1. TiAuZnGa in Pmmm, neutral Ga-on-Au antisite, 32-atom cell: r²SCAN average outward displacement of the defect's nearest neighbors -0.015 angstrom, largest host-atom relaxation distance 0.104 angstrom
2. monoclinic Pd1 Pt1 Si1 in #8, neutral vacant Pd site (Va_{Pd}) (11-fold site), 27-atom cell: PBEsol average outward displacement of the defect's nearest neighbors -0.005 angstrom, largest host-atom relaxation distance 0.137 angstrom
3. tetragonal Ag1 Ga1 Pd1 Pt1 in #99, neutral vacant Ga site (Va_{Ga}), 32-atom cell: r²SCAN average outward displacement of the defect's nearest neighbors -0.046 angstrom, largest host-atom relaxation distance 0.116 angstrom
4. monoclinic Li2 Rb2 Te4 Zr1 in #5, neutral Zr-on-Li antisite (Zr_{Li}) (site 2 of 2), 36-atom cell: HSE06 average outward displacement of the defect's nearest neighbors 0.006 angstrom, largest host-atom relaxation distance 0.168 angstrom
5. rhombohedral Mn1 S6 Y2 Zr1 in #146, neutral vacant S site (Va_{S}) (site 2 of 2), 30-atom cell: r²SCAN average outward displacement of the defect's nearest neighbors 0.119 angstrom, largest host-atom relaxation distance 0.229 angstrom
6. rhombohedral Ba1 Hf1 P2 in #166, neutral vacant P site (Va_{P}), 28-atom cell: r²SCAN average outward displacement of the defect's nearest neighbors 0.296 angstrom, largest host-atom relaxation distance 0.303 angstrom
7. tetragonal Ga1 Pd1 Rh1 Zn1 in #99, neutral Pd-on-Zn antisite (Pd_{Zn}), 32-atom cell: r²SCAN average outward displacement of the defect's nearest neighbors 0.018 angstrom, largest host-atom relaxation distance 0.129 angstrom
8. In2TeS in Pmn21, neutral S-on-In antisite (next to 1 In, 1 S and 2 Te), 32-atom cell: PBEsol average outward displacement of the defect's nearest neighbors 0.018 angstrom, largest host-atom relaxation distance 0.425 angstrom
9. tetragonal Ba1 Ir1 Zr1 in #129, neutral Ir-on-Zr antisite (Ir_{Zr}), 24-atom cell: r²SCAN average outward displacement of the defect's nearest neighbors -0.107 angstrom, largest host-atom relaxation distance 0.129 angstrom
10. rhombohedral Sb1 Sc2 Te1 in #166, neutral vacant Sc site (Va_{Sc}), 28-atom cell: r²SCAN average outward displacement of the defect's nearest neighbors -0.013 angstrom, largest host-atom relaxation distance 0.049 angstrom
11. Cd2Hg2STe3 in Pmm2, neutral Cd vacancy (next to 2 S and 2 Te), 32-atom cell: r²SCAN average outward displacement of the defect's nearest neighbors -0.117 angstrom, largest host-atom relaxation distance 0.296 angstrom
12. monoclinic Cu1 Ir1 La1 in #12, neutral vacant Ir site (Va_{Ir}), 36-atom cell: r²SCAN average outward displacement of the defect's nearest neighbors 0.008 angstrom, largest host-atom relaxation distance 0.103 angstrom
13. tetragonal Co1 Cu7 in #139, neutral Co-on-Cu antisite (Co_{Cu}) (site 3 of 3), 32-atom cell: PBEsol (remark: doubtful) average outward displacement of the defect's nearest neighbors -0.011 angstrom, largest host-atom relaxation distance 0.074 angstrom
14. tetragonal Ir3 La2 Ni1 P4 in #115, neutral vacant P site (Va_{P}) (site 1 of 3), 40-atom cell: r²SCAN average outward displacement of the defect's nearest neighbors 0.028 angstrom, largest host-atom relaxation distance 0.193 angstrom
15. monoclinic Al1 Se2 Y4 in #11, neutral vacant Y site (Va_{Y}) (next to 2 Al and 2 Se), 28-atom cell: r²SCAN average outward displacement of the defect's nearest neighbors -0.160 angstrom, largest host-atom relaxation distance 0.234 angstrom
16. tetragonal Ir2 Nb1 Ru1 in #123, neutral vacant Ir site (Va_{Ir}), 32-atom cell: r²SCAN average outward displacement of the defect's nearest neighbors -0.023 angstrom, largest host-atom relaxation distance 0.052 angstrom